* clean Ir(111), ordered monolayer of the carboxylic acid C12H25NO2 (R-COOH → RCOO* + ½ H2, R = 11-aminoundecyl): optB88-vdW on rev-vdW-DF2 geometries (remark: this kind of calculation missed its lab check) most stable coverage by energy per molecule (among 3.93, 4.49 and 5.24) 4.49 molecules/nm²
* bare rutile TiO2(110), ordered monolayer of the phosphonic acid C12H24F3O3P (R-PO(OH)2 → RPO3H* + H*, R = 12,12,12-trifluorododecyl, H* on a surface anion): BEEF-vdW on rev-vdW-DF2 geometries (remark: this kind of calculation missed its lab check; sensitive to the slab's thickness; at one density or more, not every molecule is bonded to the surface; at one density or more, protons moved, so the layer isn't quite the equation's product) most stable coverage by energy per molecule (among 2.61, 3.49 and 3.92) 2.61 molecules/nm²
* clean Ag(111), ordered monolayer of the phosphonic acid C2H7O3P (R-PO(OH)2 → RPO3H* + ½ H2, R = ethyl): BEEF-vdW on rev-vdW-DF2 geometries (remark: this kind of calculation missed its lab check) most stable coverage by energy per molecule (among 3.47, 3.97 and 4.63) 3.97 molecules/nm²
* clean RuAl(110) surface, ordered monolayer of the alcohol C12H26O (R-OH → RO* + ½ H2, R = dodecyl): r²SCAN+rVV10 on rev-vdW-DF2 geometries (remark: this kind of calculation missed its lab check; r2SCAN+rVV10's magnetism here may be an artefact) most stable coverage by energy per molecule (among 3.19, 3.99 and 5.32) 3.99 molecules/nm²
* clean Rh(111), ordered monolayer of the alkyne C8H6 (R-C≡CH → RCC* + ½ H2, R = phenyl): r²SCAN+rVV10 on rev-vdW-DF2 geometries (remark: this kind of calculation missed its lab check) most stable coverage by energy per molecule (among 3.22, 4.02 and 4.6) 4.02 molecules/nm²
* bare W₂N(001) crystallizing in the tetragonal β-Mo₂N type, ordered monolayer of the thiol C18H38S (R-SH → RS* + ½ H2, R = octadecyl): r²SCAN+rVV10 on rev-vdW-DF2 geometries (remark: this kind of calculation missed its lab check) preferred areal density based on per-molecule energy (3.64 versus 5.46) 3.64 molecules/nm²
* clean ZrN(100) surface, ordered monolayer of the thiol C4H10S (R-SH → RS* + ½ H2, R = butyl): BEEF-vdW on rev-vdW-DF2 geometries (remark: this kind of calculation missed its lab check) most stable coverage by energy per molecule (among 3.18, 3.82 and 4.77) 4.77 molecules/nm²
* bare m-HfO₂(001) surface, ordered monolayer of the phosphonic acid C6H6F9O3P (R-PO(OH)2 → RPO3H* + H*, R = 1H,1H,2H,2H-perfluorohexyl, H* on a surface anion): optB88-vdW on rev-vdW-DF2 geometries (remark: this kind of calculation missed its lab check; at one density or more, protons moved, so the layer isn't quite the equation's product; at one density or more, includes a rearrangement of the surface) most stable coverage by energy per molecule (among 1.9, 2.53 and 3.79) 1.90 molecules/nm²
* clean Ta(110), ordered monolayer of C6H6O (R-OH → RO* + ½ H2, R = phenyl): rev-vdW-DF2 (remark: this kind of calculation missed its lab check; at one density or more, a ring has leant over, and binds through its carbons) most stable coverage by energy per molecule (among 3.72, 4.35 and 5.21) 3.72 molecules/nm²
* clean Ni(111), ordered monolayer of the carboxylic acid C12H24O2 (R-COOH → RCOO* + ½ H2, R = undecyl): BEEF-vdW on rev-vdW-DF2 geometries (remark: this kind of calculation missed its lab check) most stable coverage by energy per molecule (among 3.85, 4.81 and 5.5) 3.85 molecules/nm²
* hydrogen-terminated silicon (111) surface with a single hydrogen atom on every outermost silicon atom, ordered monolayer of the alkene C13H24 (Si-H* + R-CH=CH2 → Si-CH2CH2R*, R = undec-10-enyl): r²SCAN+rVV10 on rev-vdW-DF2 geometries (remark: this kind of calculation missed its lab check) most stable coverage by energy per molecule (among 3.13, 3.91 and 5.21) 3.91 molecules/nm²
* bare TiN(100), ordered monolayer of the alcohol C10H5F17O (R-OH → RO* + ½ H2, R = 1H,1H,2H,2H-perfluorodecyl): BEEF-vdW on rev-vdW-DF2 geometries (remark: this kind of calculation missed its lab check) most stable coverage by energy per molecule (among 2.8, 3.2 and 3.74) 3.74 molecules/nm²
* clean MgO(100) surface, ordered monolayer of the thiol C10H5F17S (R-SH → RS* + H*, R = 1H,1H,2H,2H-perfluorodecyl, H* on a surface anion): rev-vdW-DF2 (remark: this kind of calculation missed its lab check; at one density or more, protons moved, so the layer isn't quite the equation's product) most stable coverage by energy per molecule (among 2.84, 3.25 and 3.79) 3.79 molecules/nm²
* bare (0001) surface of α-Al₂O₃, ordered monolayer of the phosphonic acid C6H2F5O3P (R-PO(OH)2 → RPO3H* + H*, R = pentafluorophenyl, H* on a surface anion): BEEF-vdW on rev-vdW-DF2 geometries (remark: this kind of calculation missed its lab check; at one density or more, protons moved, so the layer isn't quite the equation's product; at one density or more, includes a rearrangement of the surface) most stable coverage by energy per molecule (among 2.04, 2.56 and 3.41) 2.56 molecules/nm²
* clean Ti(0001), ordered monolayer of the thiol C10H5F17S (R-SH → RS* + ½ H2, R = 1H,1H,2H,2H-perfluorodecyl): rev-vdW-DF2 (remark: this kind of calculation missed its lab check; r2SCAN+rVV10's magnetism here may be an artefact; at one density or more, without spin, though the layer may be magnetic) most stable coverage by energy per molecule (among 2.25, 2.69 and 3.37) 2.25 molecules/nm²
* clean NiAl(110) surface, ordered monolayer of the thiol C2H6S (R-SH → RS* + ½ H2, R = ethyl): rev-vdW-DF2 (remark: this kind of calculation missed its lab check) preferred areal density based on per-molecule energy (3.46 versus 4.33) 3.46 molecules/nm²
* unpassivated (101̄0) face of wurtzite ZnO, ordered monolayer of the carboxylic acid C13H23F3O2 (R-COOH → RCOO* + H*, R = 12,12,12-trifluorododecyl, H* on a surface anion): rev-vdW-DF2 (remark: this kind of calculation missed its lab check) most stable coverage by energy per molecule (among 2.39, 2.98 and 3.98) 2.98 molecules/nm²
* bare m-ZrO₂(001) surface, ordered monolayer of the sulfonic acid C4H10O3S (R-SO3H → RSO3* + H*, R = butyl, H* on a surface anion): r²SCAN+rVV10 on rev-vdW-DF2 geometries (remark: this kind of calculation missed its lab check; at one density or more, includes a rearrangement of the surface) preferred areal density based on per-molecule energy (2.48 versus 3.73) 2.48 molecules/nm²
* clean Co(0001), ordered monolayer of the sulfonic acid C6H6O3S (R-SO3H → RSO3* + ½ H2, R = phenyl): r²SCAN+rVV10 on rev-vdW-DF2 geometries (remark: this kind of calculation missed its lab check) most stable coverage by energy per molecule (among 3.17, 3.81 and 4.76) 4.76 molecules/nm²
* adsorbate-free θ-phase TaN(0001) with Ta as the top layer, ordered monolayer of the phosphonic acid C12H27O3P (R-PO(OH)2 → RPO3H* + ½ H2, R = dodecyl): BEEF-vdW on rev-vdW-DF2 geometries (remark: this kind of calculation missed its lab check; at one density or more, a head's P has sunk onto the metal, so it's no plain phosphonate; at one density or more, a packing with broken molecules is lower, so the layer may not last; at one density or more, a proton has passed between the heads, so the equation gives their average form; at one density or more, a packing that reacted further is lower, so the layer may not last) most stable coverage by energy per molecule (among 3.36, 3.84 and 4.48) 3.84 molecules/nm²
* bare tetragonal SrTiO3(001), SrO-ended, ordered monolayer of the thiol C4H10S (R-SH → RS* + H*, R = butyl, H* on a surface anion): rev-vdW-DF2 (remark: this kind of calculation missed its lab check; at one density or more, protons moved, so the layer isn't quite the equation's product) preferred areal density based on per-molecule energy (3.3 versus 4.95) 3.30 molecules/nm²
* diamond(111), with one H on each top C atom, ordered monolayer of the alkene C12H7F17 (C-H* + R-CH=CH2 → C-CH2CH2R*, R = 1H,1H,2H,2H-perfluorodecyl): rev-vdW-DF2 (remark: this kind of calculation missed its lab check) most stable coverage by energy per molecule (among 2.61, 3.04 and 3.65) 3.04 molecules/nm²
* clean AlN(101̄0) surface, ordered monolayer of the thiol C11H25NS (R-SH → RS* + H*, R = 11-aminoundecyl, H* on a surface anion): rev-vdW-DF2 (remark: this kind of calculation missed its lab check) most stable coverage by energy per molecule (among 2.59, 3.24 and 4.32) 3.24 molecules/nm²
* clean Re(0001), ordered monolayer of the thiol C6H6S (R-SH → RS* + ½ H2, R = phenyl): rev-vdW-DF2 (remark: this kind of calculation missed its lab check; at one density or more, a ring has leant over, and binds through its carbons) most stable coverage by energy per molecule (among 3.81, 4.36 and 5.08) 3.81 molecules/nm²
* bare Al(111), ordered monolayer of the sulfonic acid C6H6O3S (R-SO3H → RSO3* + ½ H2, R = phenyl): rev-vdW-DF2 (remark: this kind of calculation missed its lab check) most stable coverage by energy per molecule (among 3.63, 4.15 and 4.84) 4.15 molecules/nm²
* clean W(110), ordered monolayer of the phosphonic acid C6H2F5O3P (R-PO(OH)2 → RPO3H* + ½ H2, R = pentafluorophenyl): optB88-vdW on rev-vdW-DF2 geometries (remark: this kind of calculation missed its lab check) most stable coverage by energy per molecule (among 2.83, 3.54 and 4.04) 4.04 molecules/nm²
* clean TiC(100) surface, ordered monolayer of the amine C8H19N (R-NH2 → RNH2*, R = octyl): optB88-vdW on rev-vdW-DF2 geometries (remark: this kind of calculation missed its lab check) most stable coverage by energy per molecule (among 3.57, 4.29 and 5.36) 3.57 molecules/nm²
* clean GaN(101̄0) surface, ordered monolayer of the phosphonic acid C11H23O3P (R-PO(OH)2 → RPO3H* + H*, R = undec-10-enyl, H* on a surface anion): BEEF-vdW on rev-vdW-DF2 geometries (remark: this kind of calculation missed its lab check; at one density or more, protons moved, so the layer isn't quite the equation's product) most stable coverage by energy per molecule (among 2.43, 3.04 and 4.06) 3.04 molecules/nm²
* clean Cu(111), ordered monolayer of the carboxylic acid C8H8O2 (R-COOH → RCOO* + ½ H2, R = benzyl): rev-vdW-DF2 (remark: this kind of calculation missed its lab check) most stable coverage by energy per molecule (among 3.64, 4.55 and 5.21) 4.55 molecules/nm²
* bare rutile GeO2(110), ordered monolayer of the alcohol C8H18O (R-OH → RO* + H*, R = octyl, H* on a surface anion): r²SCAN+rVV10 on rev-vdW-DF2 geometries (remark: this kind of calculation missed its lab check; sensitive to the slab's thickness; at one density or more, protons moved, so the layer isn't quite the equation's product) most stable coverage by energy per molecule (among 2.8, 3.74 and 4.2) 2.80 molecules/nm²